Simulation summary

compound & symmetry & functional & result & measured \\
\hline
CaSrF4 & Pmn21 & r2SCAN & magnetization M 0.00 μB per atom & - \\
CaB2C2 & I4/mcm & diffusion Monte Carlo on cohesion (with LDA's fixed nodes) & atomisation energy per atom calculated with diffusion QMC 6.23 eV per atom & - \\
Cr3Cu2SbS8 & R-3m & r2SCAN & highest magnetic moment on any atom 2.73 Bohr magnetons; net magnetization 0.00 T; Fermi-level spin polarization magnitude 0.0 %; E(lowest non-FM order) − E(FM) -17 meV per magnetic atom & - \\
TlKCl4 & I41/a & r²SCAN+rVV10 & calculated energy gap 2.72 eV & - \\
tetragonal double perovskite WZnSr2O6 & - & r2SCAN & D_calc 6.92 g/cc; formation energy with respect to competing phases -12 meV/atom; cohesive energy (E_coh) 5.70 eV per atom & - \\
FeCsS2 & I-42d & PBE & highest magnetic moment on any atom 2.89 Bohr magnetons; net magnetization 0.00 T; E(lowest non-FM order) − E(FM) -511 meV per magnetic atom & - \\
CrRbH3 & P63/mmc & r²SCAN+rVV10 & D_calc 2.93 g/cc; cohesive energy (E_coh) 2.47 eV per atom & - \\
Sc3Hf & P63/mmc & PBE & atomic volume 23.8 Å³/atom & - \\
WBaO4 & I41/amd & PBE & D_calc 5.39 g/cc; formation energy with respect to competing phases 13 meV/atom; cohesive energy (E_coh) 6.47 eV per atom & WBaO4 (tetragonal, I41/a): density 6.4 g/cm³ \\
Sr2GeWO6 & R3 & r²SCAN+rVV10 & formation energy -2.56 eV per atom & - \\
BeSm2CaO5 & Pnma & HSE06 & D_calc 6.82 g/cc; formation energy with respect to competing phases 53 meV/atom & - \\
ThP2O6Cl2 & P21/c & r²SCAN+rVV10 & atomic volume 16.5 Å³/atom & - \\